DFT results

Formula & Space group & System & Method & Remark & Result & experiment \\
\hline
spinel GeNi2O4 & - & (100) surface plane & HSE06, as a correction to r²SCAN+U+rVV10 & about 0.9 eV less on a face of like energy & ionization energy I from DFT-HSE06 8.23 eV; HSE06 electron affinity of the most stable surface 4.30 eV & - \\
Fe2Al3Si & Fd-3m & - & r²SCAN & - & max. atomic moment 1.27 μ_B; magnetization 0.00 T; magnitude of the spin polarization at the Fermi level 0.00 %; energy by which FM order is favored over the best competing order -39 meV per magnetic atom & - \\
AgMoS4Ta & Pmma & - & r²SCAN+rVV10 & - & ΔH_f -0.93 eV/atom & - \\
ordered Ta0.5Nb0.5Si2 & P6_222 & - & r²SCAN+rVV10 & - & calculated density 7.42 g cm⁻³; energy relative to the most stable decomposition products 0 meV per atom; cohesion energy 6.25 eV/atom; density of states at the Fermi level 0.32 per eV per atom & - \\
Cu2ZnSiSe4 & I-4 & - & HSE & - & calculated electronic band gap 1.93 eV & Cu2ZnSiSe4 (wurtz-stannite, Pmn21): band gap 2.2 eV (300 K, indirect) \\
GeLa3Te2 & Fddd & (103) surface plane & r²SCAN+rVV10 & - & E_vac − E_F 3.04 eV & - \\
BaClO3V & Pnma & - & HSE & - & calculated E_g^dir 3.68 eV & - \\
O4SiTeY2 & Pbcm & - & G0W0@r²SCAN (with r²SCAN's spin-orbit coupling added) & - & minimum vertical band gap from one-shot GW with spin-orbit coupling 3.42 eV; calculated difference between the direct and fundamental band gaps (G0W0+SOC) 0.02 eV & - \\
CaMg14CoO16 & Pmmm & - & r²SCAN+U & - & magnetic moment 0.00 μ_B/atom & - \\
AlGa2S2Se2 & P-3m1 & (0001) surface plane & r²SCAN+rVV10 & - & IE (semilocal DFT) 7.45 eV; electron affinity χ from a semilocal functional 5.62 eV & - \\
CaO3Po & R-3 & (0001) surface plane & r²SCAN & - & surface energy σ 0.40 J/m^2 & - \\
O64RuSn7Zr24 & Cm & - & r²SCAN & - & magnetic moment 0.00 μ_B/atom & - \\